Ga2AsCl in Pmn2_1, under biaxial strain of +2% in the (001) plane, other dimensions fixed
functional: PET-MAD-S 1.6 (machine-learned potential)
minimum optical phonon frequency ω_min at the Γ point (imaginary modes negative): 44.54 cm⁻¹

HgZnSTe in Pmm2, applied [100]–[001] shear of +4.5%
functional: DFT-r2SCAN
minimum optical phonon frequency ω_min at the Γ point (imaginary modes negative): 31.89 cm⁻¹

CdMgTe2 in P-4m2
functional: DFT-PBE
minimum optical phonon frequency ω_min at the Γ point (imaginary modes negative): 44.52 cm⁻¹
mean electronic dielectric constant ε∞: 6.875

InAl3 in I4/mmm
functional: DFT (LDA)
minimum optical phonon frequency ω_min at the Γ point (imaginary modes negative): 119.0 cm⁻¹

Hg2SeTe in R3m, on the lattice of Cd2SeTe
functional: AM05
minimum optical phonon frequency ω_min at the Γ point (imaginary modes negative): 15.45 cm⁻¹

Pd3Ti3GeSi2 in P-62m
functional: PET-OMat-S (machine-learned potential)
minimum optical phonon frequency ω_min at the Γ point (imaginary modes negative): 90.15 cm⁻¹

ZnO in P42/mnm, +1% uniaxial strain along [001]
functional: SevenNet-l3i5 (machine-learned potential)
minimum optical phonon frequency ω_min at the Γ point (imaginary modes negative): 48.99 cm⁻¹

Cu3Pt in Pm-3m
functional: SevenNet-0 (machine-learned potential)
minimum optical phonon frequency ω_min at the Γ point (imaginary modes negative): 113.1 cm⁻¹